First-principles data

rhombohedral LiCo2IO6 in R3 (biaxially strained by +0.75% in the (10-10) plane) was studied in DFT-HSE06, where its calculated direct band gap equals 2.324 eV, its energy difference ΔE with respect to the unstrained lattice equals 0.759 meV atom⁻¹ and its average in-plane stress (σxx + σyy)/2 (tensile > 0) equals 1.876 GPa.
rhombohedral NaLi3Au4Br8 in R-3m (biaxially strained by +1.2% in the (0001) plane) was studied in OFR2, where its calculated direct band gap equals 2.877 eV.